DFT results

DFT-r2SCAN run on low-density a-InGaZnO4 model with ρ = 4.75 g·cm⁻³, O atom (bonded to 2 In and 1 Ga; 3.24 Å from the defect) at interstitial H (charge -1; as a hydroxyl; nearest metals Zn at 2.6 Å, In at 2.7 Å, Ga at 2.7 Å, Zn at 2.8 Å and Ga at 2.9 Å) (remark: not checked against measurements; a learned potential made the glass; metals trap two of the electrons, and in HSE06 such forms are almost never as stable as charge +1; includes a lasting rearrangement of the glass; without the cell's charged background, about 0.2 eV higher per unit of positive charge; with the core hole its sign may differ) finished: initial-state O 1s core-level binding energy shift relative to the O average in the defect-free film = 0.05 eV, initial-state contribution to the O 1s binding energy shift, referenced to the same atom with no defect present = -0.73 eV